HSE06 gives MgGa₂SiAs₄ (I4̄2m, no. 121) a total magnetic moment per atom of 0.0 μB/atom. HSE06 predicts that α-quartz GeO2 (P3221) has a total magnetic moment per atom of 0.0 μB/atom. r²SCAN predicts that CuHg₂Se₃ (Imm2, no. 44) has a total magnetic moment per atom of 0.0 μB/atom. r²SCAN predicts that Ag₂HgGeSe₂S₂ (C2, no. 5) has a total magnetic moment per atom of 0.0 μB/atom. r²SCAN gives Ag2MnSnS4 (I-4) a total magnetic moment per atom of 0.0 μB/atom. rev-vdW-DF2 predicts that Si₂Te (Cmcm, no. 63) has a total magnetic moment per atom of 0.0 μB/atom. HSE06 predicts that Na₂Zn₂Si₂O₇ (Ama2, no. 40) has a total magnetic moment per atom of 0.0 μB/atom. r2SCAN+rVV10 gives LiBa₂AlSi₂ (Ibam, no. 72) a total magnetic moment per atom of 0.0 μB/atom. HSE06+D3 gives Ho2CCl2 (R-3m) (remark: 4f moments left out) a total magnetic moment per atom of 0.0 μB/atom. r²SCAN predicts that LiHf₃N₄ (I4/mmm, no. 139) has a total magnetic moment per atom of 0.0 μB/atom. r2SCANh gives ordered Ba₀.₈Sr₀.₂O (I4/m, no. 87) a total magnetic moment per atom of 0.0 μB/atom. vdW-DF-cx predicts that CaZn₂Sb₂ (P3̄m1, no. 164) has a total magnetic moment per atom of 0.0 μB/atom.